Simulation summary

According to HSE06-D3(BJ) on r²SCAN+rVV10 geometries, a bilayer of GaSe-type GaInSe2 (Se-In-Ga-Se from the bottom) on GaSe-type GaInSe2 (Se-Ga-In-Se from the bottom) in AbbA AccA stacking (sites labeled bottom to top, uppercase for anions and lowercase for cations) (remark: not checked against measurements; sensitive to the layer spacing, which this method didn't relax) has an energy vs. the AbbA BaaB stacking of 113.85 meV per unit cell.

According to rev-vdW-DF2, an antiparallel bilayer of GaSe-type GaTe in AbbA CbbC stacking (sites lettered from the bottom, anions in capitals) (remark: not checked against measurements; sensitive to the choice of valence shells) has an energy vs. the AbbA BaaB stacking of -5.81 meV per unit cell and a vertical distance between the nearest atomic planes of adjacent layers of 3.372 Å.

According to optB86b-vdW, bilayer AlTe (GaSe type), antiparallel, AbbA CbbC (sites labeled bottom to top, uppercase for anions and lowercase for cations) (remark: not checked against measurements; sensitive to the choice of valence shells) has an energy vs. the AbbA BaaB stacking of -0.46 meV per unit cell and a vertical distance between the nearest atomic planes of adjacent layers of 3.457 Å.

At the DFT (LDA) level, a bilayer of GaSe-type GaInTe2 (Te-Ga-In-Te from the bottom) in AbbA AccA stacking (sites lettered from the bottom, anions in capitals) (remark: not checked against measurements) shows an energy vs. the AbbA BaaB stacking of 88.23 meV per unit cell, a vertical distance between the nearest atomic planes of adjacent layers of 4.094 Å and a Δφ (electrostatic potential in vacuum, above minus below) of -167.0 mV.